Computed values

crystal & symmetry & method & surface energy σ [J/m2] \\
\hline
BiGa$_2$AsO$_6$ (0001) & R3, no. 146 & DFT (r2SCAN) & 0.20 \\